GaB4N5 (R3m), +1% biaxial strain in the (10-10) plane / PBEsol / hole mass (harmonic mean over directions) 0.897 m_e / energy relative to the unstrained cell 3.268 meV/atom / mean in-plane stress, positive in tension 7.852 GPa
Cu2PbO2 (C2/c) / PBE+rVV10L (remark: doubtful) / hole mass (harmonic mean over directions) 1.483 m_e
PbCdS2 (P3m1), under 1.5 GPa pressure / PBE / hole mass (harmonic mean over directions) 0.764 m_e
SiO2 (silicon dioxide) (Cc), under uniaxial strain of -3.6% in the [010] direction, other dimensions fixed / rev-vdW-DF2 (remark: doubtful) / hole mass (harmonic mean over directions) 2.791 m_e
Ga3AlO6 (Cm), at 4 GPa / optB88-vdW / hole mass (harmonic mean over directions) 3.970 m_e
Y3CF5 (P-62m) / GLLB-SC (remark: doubtful) / hole mass (harmonic mean over directions) 0.789 m_e
Mg2TiGeO6 (R3), +1.6% uniaxial strain along [0001], other dimensions held / PBEsol / hole mass (harmonic mean over directions) 1.467 m_e / energy relative to the unstrained cell 2.043 meV/atom / uniaxial stress, positive in tension 4.359 GPa
HfO2 (P42/nmc), -1.5% biaxial strain in the (001) plane / PBEsol (remark: doubtful) / hole mass (harmonic mean over directions) 1.162 m_e
NaAsF4 (R-3m) / r2SCAN / hole mass (harmonic mean over directions) 3.415 m_e
NaOH (sodium hydroxide) (Pbcm), +1.5% isotropic strain within the (010) plane / mBJ (remark: doubtful) / hole mass (harmonic mean over directions) 2.463 m_e
ScAgSe2 (R3m) / LDA / hole mass (harmonic mean over directions) 0.288 m_e
Hf4Sn2SiGeO16 (P-4m2) / PBE (remark: doubtful) / hole mass (harmonic mean over directions) 1.508 m_e
Ba2ZrTiO6 (Fm-3m), +1% isotropic strain within the (001) plane / SCAN (remark: doubtful) / hole mass (harmonic mean over directions) 1.264 m_e
InGaAl4P6 (C222), +0.75% axial strain in the [010] direction / WC / hole mass (harmonic mean over directions) 0.295 m_e
WMoSeTe2S (P3m1) / rev-vdW-DF2 / hole mass (harmonic mean over directions) 1.075 m_e
PbZrO3 (PZO) (I4/m), in the unit cell of PbTiO3 / r²SCAN+rVV10 / hole mass (harmonic mean over directions) 1.321 m_e
Ba2LaNbS6 (C2/m), +1.6% isotropic strain within the (001) plane / WC / hole mass (harmonic mean over directions) 1.256 m_e
MgCdSnGeO6 (R3), +2% axial strain in the [1-100] direction / LDA / hole mass (harmonic mean over directions) 1.990 m_e
Li2MnCl4 (Fmmm), +3% isotropic strain within the (001) plane / PBE (remark: doubtful) / hole mass (harmonic mean over directions) 2.443 m_e
NaIO2F2 (Cmcm) / LDA (remark: doubtful) / hole mass (harmonic mean over directions) 2.031 m_e
BaSrCa2Sn2 (Pmn21) / PBEsol (remark: doubtful: the gap is so narrow that the bands may be inverted) / hole mass (harmonic mean over directions) 0.291 m_e
clinoenstatite-type magnesium metagermanate, +3% axial strain in the [001] direction / PBE / hole mass (harmonic mean over directions) 2.165 m_e / energy relative to the unstrained cell 5.851 meV/atom / uniaxial stress, positive in tension 5.785 GPa
BaSrF2Cl2 (Imma), under uniaxial strain of +1% in the [010] direction, other dimensions fixed / PBE / hole mass (harmonic mean over directions) 1.581 m_e / energy relative to the unstrained cell 0.275 meV/atom / uniaxial stress, positive in tension 0.670 GPa
MoSeTe (P-6m2) / PBEsol / hole mass (harmonic mean over directions) 0.753 m_e
In2GaAlN4 (Cm), -0.75% axial strain in the [100] direction / PBEsol / hole mass (harmonic mean over directions) 0.234 m_e / energy relative to the unstrained cell 0.689 meV/atom / uniaxial stress, positive in tension -2.000 GPa
Cd3MnTe4 (Pmm2), +4.5% (001) biaxial strain, out-of-plane dimension fixed / LDA / hole mass (harmonic mean over directions) 0.191 m_e / largest spin moment on one atom 4.442 μB
SrAl6HfO12 (C2), +1.5% biaxial strain in the (001) plane / PBE (remark: doubtful) / hole mass (harmonic mean over directions) 3.443 m_e
Cu2InAlO4 (C2/m) / r2SCAN (remark: doubtful) / hole mass (harmonic mean over directions) 2.940 m_e
cubic calcium titanium oxide (Pm-3m) / r2SCAN (remark: doubtful) / hole mass (harmonic mean over directions) 1.163 m_e
Hf3Si3N8 (P-6) / r2SCAN / hole mass (harmonic mean over directions) 3.112 m_e / shear modulus (Hill average) 46.31 GPa / Young's modulus (Hill average) 127.4 GPa / elastic constant C11 238.2 GPa / elastic constant C12 163.1 GPa
Ca2BiTaO6 (Pmm2) / vdW-DF-C09 / hole mass (harmonic mean over directions) 1.150 m_e
Ga2AlN3 (C2/c), on the lattice of Sc2AlN3 / LDA (remark: doubtful) / hole mass (harmonic mean over directions) 0.679 m_e